Computed values

formula	case	theory	remark	Rice-Wang change in the work of separation per antisite atom (negative if embrittling) (antisite atom on the TaN fracture surface) [eV]
Si substituted at Co sites of the B20 CoSi(001)/WC-type TaN(0001) coincidence interface, Ta-terminated on the TaN side	one antisite in an interface area of 1.54 nm², surface-cell ratio 8:21, relative rotation 0°, mismatch accommodated in TaN (-0.5%, -1.5%)	DFT-PBEsol	the same calculation in r2SCAN missed its lab check; an idealized interface, with no sites tried inside the TaN; the interface was relaxed in a higher electronic state; the conductor would break within itself first	-0.92